With r2SCAN meta-GGA, we obtain for Cs₂CaZn₂S₄ in C2/m, monoclinic (uniaxial strain ∥ [010]: +2%, transverse dimensions constant) (remark: doubtful) a mh* (harmonic average over directions) of 1.013 m_0. With r2SCAN+rVV10, we obtain for PbCdSe2 in Pmmn (on the lattice of PbZnSe2) a bulk modulus B of 45 GPa. Calculations on Al7P2As3Sb2 in Cm (on the lattice of Ga7P2As3Sb2) with DFT (PBEsol) yield a mh* (harmonic average over directions) of 0.302 m_0. With MACE-MPA-0 (machine-learned potential), we obtain for Fe₆CoRh in P4̄m2, tetragonal an elastic constant C44 of 58.25 GPa, a νH of 0.297, a longitudinal sound speed in the polycrystalline material of 5.688 km s⁻¹, a polycrystalline shear wave velocity of 3.058 km s⁻¹ and a ΘD (elastic) of 442.4 K.